Simulation summary

amorphous InGaZnO₄ with 6.9 OH/nm², band of the bend of OH bonded to two Zn (mixed with the bend of OH bonded to Ga and In; the lower in wavenumber of 2 such; one mode per cell) at the reacting site before the step O-H* + O-SiH2(NEt2)* → (O)2SiH2* + HNEt2 (earlier: SiH2(NEt2)2 binds at O-H and loses NEt2 as HNEt2), slab model with a cell area of 1.2 nm² / PBEsol (remark: not checked against measurements; one small patch, and a learned potential made the glass; rough, from few k-points) / integrated IR absorption intensity per cell, summed over both in-plane polarisations: 91 km/mol